First-principles data

DFT (r2SCAN) gives Ga4SiO8 in C2/m (remark: the crystal is unstable) a reaction exothermicity with solid nickel of 0.06 eV per Ni atom.